formula	space group	case	method	remark	substitution energy E_sub [eV]
tetragonal LiPt₃CdZn₃	P4̄m2	Au-for-Li substitution (AuLi), 1 in 4	r²SCAN+SOC	doubtful: it includes the strain energy of another functional's geometry	1.30